Simulation summary

With PET-OMat-S (machine-learned potential), we obtain for K3In2Br5 (space group I4/mmm, #139) (-2.4% biaxial strain in the (100) plane) an energy relative to the unstrained cell of 3.720 meV/atom and a mean in-plane stress, positive in tension of -0.681 GPa.

Calculations on CdZn2BiSb (space group P-3m1, #164) (-1.5% biaxial strain in the (0001) plane) with PET-OMAD-S (machine-learned potential) yield an energy relative to the unstrained cell of 2.424 meV/atom and a mean in-plane stress, positive in tension of -1.015 GPa.

With r2SCAN meta-GGA, we obtain for cubic CsPbCl3 (space group Pm-3m, #221) (+1% biaxial strain in the (001) plane, other dimensions held) an energy relative to the unstrained cell of 1.098 meV/atom and a mean in-plane stress, positive in tension of 0.625 GPa.

With DFT (PBEsol), we obtain for ordered Mg0.5Zn0.5Te (space group Pmn21, #31) (+3% uniaxial strain along [100]) an energy relative to the unstrained cell of 3.635 meV/atom and a uniaxial stress, positive in tension of 1.341 GPa.

With DFT (PBEsol), we obtain for TiMoMn4 (space group F-43m, #216) (+1.6% biaxial strain in the (001) plane) an energy relative to the unstrained cell of 5.183 meV/atom and a mean in-plane stress, positive in tension of 4.296 GPa.

Calculations on Pt3CuGe6 (space group R-3m, #166) (+2% uniaxial strain along [0001]) with MACE-MPA-0 (machine-learned potential) yield an energy relative to the unstrained cell of 2.823 meV/atom and a uniaxial stress, positive in tension of 2.489 GPa.

Calculations on GaAlSe2 (space group P-6m2) (-3% biaxial strain in the (0001) plane, other dimensions held) with MACE-MPA-0+D3(BJ) (machine-learned potential) yield an energy relative to the unstrained cell of 19.40 meV/atom and a mean in-plane stress, positive in tension of -4.644 GPa.

With PET-OMat-S (machine-learned potential), we obtain for CsVAs2O7 (space group C2) (+3% biaxial strain in the (010) plane) an energy relative to the unstrained cell of 5.655 meV/atom and a mean in-plane stress, positive in tension of 1.482 GPa.